First-principles data

Task: estimate the SevenNet-0+D3(BJ) (machine-learned potential) result for neutral interstitial Bi in Rb$_{2}$KAu$_{3}$Bi$_{2}$ intermetallic in R$\bar{3}$m (32-atom cell, from the pure elements).
Answer: formation energy 0.5 eV

Task: estimate the r2SCAN result for Se substituting for P (6-fold site) in Mo2P3 in P-6m2 (1 in 21).
Answer: density of states within about 0.4 eV of the Fermi level 0.261 states/eV per atom

Task: estimate the PBEsol result for Zr incorporated on the Y sublattice in yttrium scandium boride YScB$_{4}$ in P6/mmm (1 in 9).
Answer: density of states within about 0.4 eV of the Fermi level 0.309 states/eV per atom

Task: estimate the HSEsol result for a L12 AgPt$_{3}$(311) slab in Pm$\bar{3}$m (4.8 Å film) (remark: doubtful: it includes the strain energy of another functional's geometry).
Answer: surface energy 1.9 J/m²

Q: What does PBEsol give for W2Ru3Ir3 in P-6m2?
A: The density of states within about 0.4 eV of the Fermi level is 0.575 states/eV per atom.

Task: estimate the HSE06 result for Sn incorporated on the Nb sublattice in scandium niobium oxide Sc$_{3}$NbO in R$\bar{3}$m (1 in 7).
Answer: substitution energy -3.8 eV

Task: estimate the r2SCAN+rVV10+SOC result for a (110)-oriented surface of cesium gold carbide CsAuC$_{2}$ in P4/mmm (13.4 Å film).
Answer: ionization energy 4.3 eV

Task: estimate the r2SCAN result for a (110)-oriented surface of lead oxide PbO$_{2}$ in C2/m (8.8 Å film).
Answer: mean distance to the nearest neighbour 2.104 Å, distance between the film's outermost nuclei 8.749 Å and shortest distance between two atoms 1.998 Å

Q: What does r2SCAN+D3(BJ)-ATM give for the (110) surface of WAg in Cmme (10.3 Å film)?
A: The density of states within about 0.2 eV of the Fermi level is 0.552 states/eV per atom.

Q: What does r2SCAN+rVV10 give for a sheet of Lu2PbCl2 in R-3m (2 layers)?
A: The density of states within about 0.2 eV of the Fermi level is 0.129 states/eV per atom.

Q: What does TASK give for the potassium rubidium tin sulfide KRbSn$_{2}$S$_{3}$ in R$\bar{3}$m (remark: doubtful)?
A: The hole mass (harmonic mean over directions) is 0.481 m_e.

Task: estimate the LDA result for Ge substituting for Al in a sheet of MgAl2Se4 (1 in 8) (remark: doubtful: it includes the strain energy of another functional's geometry).
Answer: substitution energy 2.2 eV

Task: estimate the PBEsol+D3 result for Cd$_{4}$SSe$_{3}$ in Pmm2.
Answer: calculated widest gap near the Fermi level 0.619 eV and calculated gap between filled and empty levels 0.619 eV

Q: What does HSE06 give for Si incorporated on the Ge sublattice in FeMn$_{2}$GeN in I4/mcm (1 in 8) (remark: doubtful)?
A: The net spin moment of the cell is 60.48 μB.

Q: What does sX-LDA give for MgZnSeTe in R3m?
A: The calculated widest gap near the Fermi level is 2.087 eV and the calculated gap between filled and empty levels is 2.087 eV.

Q: What does LDA give for In substituting for Cr in Cr3Si in Pm-3n (1 in 24)?
A: The density of states within about 0.4 eV of the Fermi level is 0.756 states/eV per atom.